DFT results

Compound, System, Theory, Remark, ω_harm (intensity-weighted mean) [1/cm], Harmonic wavenumber with deuterium substituted for hydrogen [1/cm]
amorphous SiO2 with 4.1 OH per nm², "band of the bend of CH bonded to two C and Ru (mixed with the C-C stretch of CH bonded to two C and Ru; the highest in wavenumber of 4 such; 2 modes per cell) at the reacting site before the step O-H* + O-Ru(C5H5)* → (O)2Ru* + CpH (earlier: RuCp2 binds at O-H and loses Cp as CpH), 1.5 nm² cell", r2SCAN+rVV10, "such values missed their lab check in r2SCAN+rVV10; one small patch, and a learned potential made the glass", 1420, 1301